First-principles data

tetragonal IrMgZn(110) [I4mm], 4.4 Å thick film by DFT-r2SCAN → mean nearest-neighbor separation 2.584 Å, film thickness (nucleus to nucleus) 3.321 Å, shortest nearest-neighbor distance 2.539 Å